Calculated properties

C$_{4}$Cl$_{3}$CoO$_{4}$Sn (space group R3) was studied in DD-RSH-CAM, where its calculated bandgap equals 7.03 eV.
Na2BeGeP2 (space group P3m1) was studied in PBEsol, where its calculated minimum direct energy gap equals 1.656 eV.
Within DD-r²SCANH, Sb$_{4}$N$_{6}$Se (space group Pnnm) is found to have a calculated minimum direct energy gap of 1.430 eV.
SbNiF$_{6}$ (space group R-3) (at p = 6 GPa) was studied in WC, where its volume equals 12.0 A^3/atom.